* Al4SnO8 (C2/m), (20-1) surface, on: cation: DFT (r2SCAN) E_ads(H2O) on a metal or metalloid ion -0.91 eV, E_ads(NH3) on a metal or metalloid ion -1.19 eV, ΔΔE_ads(H2O − NH3) at a metal/metalloid ion site 0.28 eV
* Ni37Os2O40 (001) surface (P-1, No. 2), on: cation: r2SCAN+U (remark: with the H2O split) E_ads(H2O) on a metal or metalloid ion -0.99 eV, ΔΔE_ads(CO − H2O) at a metal/metalloid ion site -2.62 eV
* Rb3NdSb2O6 (0001) surface (P-3m1, No. 164): DFT (r2SCAN) (remark: with the H2O split) E_ads(H2O) on a metal or metalloid ion -0.67 eV, ΔΔE_ads(H2O − NH3) at a metal/metalloid ion site -0.27 eV
* Sc2V3O8 (010) surface (P-1, No. 2): r2SCAN+U E_ads(H2O) on a metal or metalloid ion -1.36 eV, E_ads(CO) on a metal or metalloid ion -0.79 eV, ΔΔE_ads(CO − H2O) at a metal/metalloid ion site 0.58 eV
* WO3 (10-10) surface (P6cc, No. 184), on: cation: DFT (r2SCAN) E_ads(H2O) on a metal or metalloid ion -1.07 eV, E_ads(NH3) on a metal or metalloid ion -1.50 eV, ΔΔE_ads(H2O − NH3) at a metal/metalloid ion site 0.43 eV
* TiWO5 (001) surface (P4/n, No. 85), on: cation: DFT (r2SCAN) E_ads(H2O) on a metal or metalloid ion -0.64 eV, E_ads(NH3) on a metal or metalloid ion -0.70 eV, ΔΔE_ads(H2O − NH3) at a metal/metalloid ion site 0.06 eV
* CoMn2AuO6 (C2/m), (13-3) surface, on: cation: r2SCAN+U E_ads(H2O) on a metal or metalloid ion -1.00 eV, E_ads(NH3) on a metal or metalloid ion -1.38 eV, ΔΔE_ads(H2O − NH3) at a metal/metalloid ion site 0.38 eV